Simulation summary

We ran PBEsol, from the optical spectrum on ZrSb<sub>2</sub> (zirconium diantimonide) (space group P4/nmm, no. 129) (wavelength: 633, thickness: 10) and found that its Drude plasma energy ħω_p is 4.06 eV. When NASICON-type KZr<sub>2</sub>As<sub>3</sub>O<sub>12</sub> is calculated with r2SCAN+rVV10, the atomic volume is 16.3 Å³ per atom.